formula, symmetry, system, method, result
BaSrTi2O6, P4mm, +1.6% biaxial strain in the (001) plane, GGA-PBE, energy difference ΔE with respect to the unstrained lattice 5.282 meV atom⁻¹; average of the two in-plane principal stresses (tension taken as positive) 4.179 GPa
rhombohedral Sn₆PAs₃, "R3̄m, no. 166", at 1 GPa, GGA-PBEsol, ΔV/V0 -1.973 %